Within ωB97M-V//PBE0-D3(BJ), gaseous AuF is found to have a multiplicity of the most stable spin state of 1.
Within optB88-vdW//r2SCAN+rVV10, the reaction O-H* + MoO2Cl2 → O-MoO2Cl* + HCl at a full inhibitor layer of pivalic acid (bound by tBuCOOH + OH* → C5H9O2* + H2O; 2.8 per nm²) on non-crystalline SiO2 with 4.1 surface OH groups per square nanometer (simulation cell cross-section 1.45 nm²) (remark: not checked against measurements; one patch of a glass that a learned potential made; the slab has a lower form) is found to have a transition-state energy referenced to the reactants at infinite separation of -0.03 eV, a reaction barrier from the adsorbed state of 0.70 eV, a reaction energy with the products still adsorbed, referenced to the separated reactants of -0.25 eV and a reaction energy including product desorption, relative to the separated reactants of -0.30 eV.
Within RPBE//rev-vdW-DF2, *MoOBr → *MoO + *Br over Mo(110) is found to have an activation barrier relative to the adsorbed reactant of 0.36 eV.
Within ωB97M-V/SMD//B3LYP-D4, the aqueous cleavage of the Si-O bond of SiF3-OPO(OH)2 (a cluster model of phosphosilicate glass) by HF with H3O⁺ (reactants plus 3 explicit H2O, preformed etchant complex conc. 1 M, associative mechanism) (remark: this method missed its lab check) is found to have a ΔG‡ component at 25 °C from the electronic energy in vacuum of 53.5 kJ mol⁻¹, a continuum solvation component of the Gibbs free energy barrier at 25 °C of -19.1 kJ mol⁻¹, a ZPE part of the Gibbs barrier (25 °C) of -6.1 kJ mol⁻¹, a thermal contribution to the activation enthalpy (excluding zero-point energy) at 25 °C of -1.1 kJ mol⁻¹ and a −TΔS‡ at 25 °C of 1.2 kJ mol⁻¹.
Within PBEsol (partly with r2SCAN force constants) + T-matrix and Boltzmann transport, a vanadium-on-silicon substitution in β-silicon nitride (charge state -1, 2 unpaired electrons, free-carrier scattering neglected, defect concentration 1 × 10²⁰ cm⁻³, directionally averaged) (remark: the same calculation in r2SCAN missed its lab check on dopants that give free carriers; leaves out scattering by the defect's spin or reorientation; this method makes the pure crystal's conductivity far too high) is found to have a κ_lat at 300 K with the defects modeled as pure mass disorder of 132 W/m·K.
Within ωB97M-V//ωB97X-D3(BJ), the gas-phase dissociation EtPO3H2 → CH2P(O)(OH)2 + CH3 (parent molecule: ethylphosphonic acid) (remark: not checked against measurements) is found to have a bond dissociation energy (BDE) at 0 K of 3.88 eV.
interstitial O in amorphous InGaZnO4 (cooled at 3 K/ps) (charge 0, as a peroxide ion, with O bonded to Ga at 2.02 Å, In at 2.22 Å, and O bonded to In at 2.16 Å, In at 2.24 Å) was studied in r²SCAN (remark: a learned potential made the glass), where its O–O bond length equals 1.482 Å, its highest local vibrational mode frequency of the defect (harmonic, frozen host) equals 874 cm^-1 and its avg. Bader charge per atom of that O equals -0.70 e.
Mg adatom on a free-standing 1T-TiS2 monolayer with a nearest-neighbour S divacancy across the layer, one vacancy in the top and one in the bottom face (adsorbed state, relaxed) was studied in r2SCAN+rVV10 (remark: the spin state depends on the k-mesh), where its Hirshfeld spin moment of Mg equals 0.04 Bohr magnetons and its total spin moment of the cell equals 5.98 Bohr magnetons.
the aqueous cleavage of the Si-H bond of Si(SiH3)3-H (a cluster model of silicon) by water (helped by ethylenediamine) (associative attack at 1 molar etchant, with 3 more water molecules included explicitly) was studied in PBE0-D3(BJ)/SMD//B3LYP-D4 (remark: this method missed its lab check; the change with temperature is unreliable), where its log10 of the Eyring rate constant per bond (s⁻¹) at 80 °C and 1 M etchant equals -0.9.
a rearranged model of OH-containing a-Ta2O5 with HF adsorbed at an areal density of 6.3 nm⁻² (1.27 nm^2 surface supercell) was studied in r2SCAN+rVV10 (remark: a rebuilt layer, which a real surface needn't reach; from a provisional projection; one patch of a glass that a learned potential made), where its pre-modification mean ICOHP of the back bonds to O that survive, at surface Ta that becomes bonded to 1 added F equals -6.74 eV and its mean ICOHP of the intact Ta–O back bonds after modification, for surface Ta bonded to 1 added F equals -6.32 eV.
Within B2GP-PLYP-D3(BJ)//ωB97X-D3(BJ), the gas-phase ion-pair formation e⁻ + SnMe3(NHMe) → SnMe3⁻ + NHMe⁺ (rearranged) + e⁻ (remark: not checked against measurements) is found to have a thermodynamic threshold (T = 0 K) of 7.36 eV.
The etch step CHF3(g) → CHF2 (on 1 O and 1 Zr) + F (on 2 Zr) (CHF3 breaking its C-F bond) on clean (-111)-oriented slab of monoclinic ZrO2 (1.33 nm^2 surface supercell) was studied in HSE06-D3(BJ)//r2SCAN+rVV10 (remark: not checked against measurements), where its adsorption energy before reaction (negative if bound) equals -0.59 eV and its product energy with respect to the separated reactants equals -2.22 eV.